Task: estimate the rev-vdW-DF2 result for the reaction Al(CH3)3* → Al(CH3)2* + CH3* on Al/Co-terminated CoAl(110) precovered with 3.3 PF3 per nm² (0.91 nm² cell) (remark: this method missed its lab check on clean surfaces' barriers; an adsorbed state may be short-lived; no saddle, as the path falls straight to the products; DFT didn't follow the whole path).
Answer: energy of the proposed path's top above the separately adsorbed products 1.23 eV

Q: What does harmonic transition-state theory on RPBE//rev-vdW-DF2 give for the splitting of surface-bound SiF2I2 into surface-bound SiF2I and one iodine adatom on the nickel/silicon-terminated (010) face of NiSi (b the shortest axis, c the longest)?
A: The log10 of the backward rate constant in s⁻¹ (300 °C, per site at unit coverages) is -0.4 and the log10 of the reaction probability per collision from the gas (300 °C) is -9.8.

Q: What does rev-vdW-DF2 on r²SCAN+rVV10 geometries give for the reaction Ge-Se + H2O → Ge-OH + H-Se of one molecule with one Ge-Se bond in amorphous-phase GeSe (at one 2.43 Å bond picked for a low transition state, with the attacked Ge bonded to 2 Se and 2 Ge, and the leaving Se to 2 Ge at an angle of 94° to the bond) (remark: the same calculation in r2SCAN+rVV10 missed its lab check on reaction energies; a learned potential made the glass)?
A: The reaction energy (from the free gas and the empty glass, negative if favourable) is 0.29 eV.

Q: What does optB88-vdW//rev-vdW-DF2 give for an adlayer of chd on Al/Ru-terminated RuAl(110) (1.77 nm² cell, chd: 1,3-cyclohexadiene) (remark: not checked against measurements; lies above a mixture of thinner and denser layers in rev-vdW-DF2)?
A: The mean adsorption energy per adsorbate (negative if bound) (2.8 per nm²) is -1.60 eV.

Q: What does DFT (PBEsol) give for Al3Ni2 (P-3m1) (D513 structure, in shear on (10-11) along [-12-10], other stresses relaxed) (remark: the indices depend on the axes' setting, which may be turned 180° about c from the usual one)?
A: The true shear stress (at 1.4% shear strain) is 1.25 GPa, the true shear stress (at 3.5% shear strain) is 3.11 GPa, the true shear stress (at 7% shear strain) is 6.05 GPa, the true shear stress (at 10.5% shear strain) is 8.81 GPa, the true shear stress (at 14% shear strain) is 11.2 GPa and the true shear stress (at 17.5% shear strain) is 13.2 GPa.

Task: estimate the TASK on r²SCAN geometries result for the F-43m ZnTe host with arsenic incorporated at 3.12% of the tellurium lattice positions (5.6×10²⁰ cm⁻³) (periodic array of neutral dopants, at the undoped r2SCAN+rVV10 lattice, no spin-orbit coupling) (remark: not checked against measurements).
Answer: number of free holes per dopant 1

Task: estimate the HSE06 hybrid DFT result for the B_Mg–N_O center in rocksalt MgO (charge -1, spin 1/2, about Cs symmetry, nucleus: N with 1 B at 1.42 Å and 5 Mg at 2.09 to 2.21 Å, part of the defect, 1.42 Å from the atom with the most spin) (remark: this charge is never the stable one).
Answer: net p spin on the atom (in its PAW sphere) 0.025 electrons

Task: estimate the PBEsol on HSE06 geometries result for the O_C–Ti_Si center in 4H-SiC (4H polytype, charge +1, spin 1/2, on the hexagonal site of C and the quasi-cubic site of Si, about Cs symmetry, nucleus: Si with 4 C at 1.85 to 1.91 Å, 3.23 Å from the atom with the most spin, mean of 2 alike).
Answer: net spin on the atom (in its Voronoi cell) 0.009 electrons

Q: What does r2SCAN meta-GGA give for an O atom (bonded to 3 In and 1 Ga; 3.10 Å from the defect) at an O vacancy (charge 0; the missing O was bonded to 2 Ga and 1 Zn; nearest metals Ga at 1.5 Å, Ga at 1.7 Å, Zn at 2.1 Å, Ga at 3.2 Å and In at 3.5 Å) in amorphous indium gallium zinc oxide with an atomic ratio of In:Ga:Zn = 10:1:1 (remark: such values missed their lab check; a learned potential made the glass; it may ionize in a larger cell)?
A: The quadrupole coupling C_Q of ¹⁷O is -2.39 MHz and the field-gradient asymmetry η is 0.70.

Q: What does harmonic transition-state theory on r²SCAN+rVV10//rev-vdW-DF2 give for the reaction cyclo[C(CH2)CCHCHCH]* → cyclo[C(CH)CCHCHCH]* + H* on Si-terminated PtSi(011) (axes b < a < c) precovered with 15.8 Si per nm² (1.58 nm² cell) (remark: the same calculation in rev-vdW-DF2 missed its lab check on clean surfaces' barriers; the surface itself rearranges; the layer rearranges into a lower form than its reference; an adsorbed state may be short-lived; the layer rearranges into a higher form than its reference, and a lower one may exist; the search may have missed a lower arrangement of the layer)?
A: The log10 of the backward rate constant in s⁻¹ (300 °C, per site at unit coverages) is 4.3.

Task: estimate the DFT-LDA result for Zn/Si co-substituted GaN in the layered hexagonal phase, kept flat, with cation-site fractions of 16.7% and 16.7%, respectively (clamped to the wurtzite phase's (0001) plane at +2% biaxial strain, one quasi-random Ga32Zn8Si8N48 cell) (remark: not checked against measurements).
Answer: lattice constant a 3.186 Å and lattice constant c 4.768 Å

Task: estimate the rev-vdW-DF2 result for the band of the Si-O stretch of OH bonded to Si and Sn (one mode per cell) at the reacting site before the step Sn-O-H* + HfCl4 → Sn-O-HfCl3* + HCl (earlier: SnCl4 binds at O-H and loses Cl as HCl, then H2O replaces the grafted group's Cl with OH, releasing HCl (three times)) on α-cristobalite SiO2(101) with 4.9 single silanols per nm² (1.6 nm² cell) (remark: such values missed their lab check in r2SCAN+rVV10).
Answer: harmonic wavenumber 798 cm-1

Q: What does r2SCAN meta-GGA give for Ge at the Σ11 (113)[1-10] symmetric tilt grain boundary in bcc Mo (one solute atom per 0.99 nm²) (remark: only its sign was checked against measurements)?
A: The Rice-Wang change in the work of separation per solute atom (negative if embrittling) (solute at its most stable site on either fracture surface) is -1.06 eV and the change in the work of separation per area (solute at its most stable site on either fracture surface) is -0.17 J/m².

Q: What does PBEsol on HSE06 geometries give for N on C's site next to S on C's site in C (Fd-3m) (charge +2, spin 1/2, about C3v symmetry, nucleus: S with 3 C at 1.68 Å and 1 N at 1.98 Å, part of the defect, 1.98 Å from the atom with the most spin)?
A: The quadrupole coupling eQVzz/h of ³³S is 19.6 MHz and the net spin on the atom (in its Voronoi cell) is 0.338 electrons.

Task: estimate the ωB97M-V/C-PCM//B3LYP-D4 result for hydrolysis of the Si–N bond in the silicon nitride cluster model SiF3-N(SiH3)2 by water in aqueous solution (1 further explicit water, in pure water, associative path) (remark: this method missed its lab check; the vibrations don't confirm a saddle).
Answer: Gibbs energy of the first transition state relative to the separated reactants (Si-O forms, 25 °C) 25.0 kJ/mol

Task: estimate the HSE06-D3(BJ)//r²SCAN+rVV10 with a ωB97M-V cluster correction result for the reaction H* + H* → H2(g) (recombinative desorption) at neighbouring atoms of two dimers in one row (Ge-H and Sn-H) on Ge(001) surface with a 2×1 surface unit cell and H termination (2.56 nm² cell) (remark: not checked against measurements).
Answer: reaction energy (to the separated products) 1.39 eV, reaction energy (to the adsorbed products, before desorption) 1.31 eV and desorption energy of the gaseous product 0.08 eV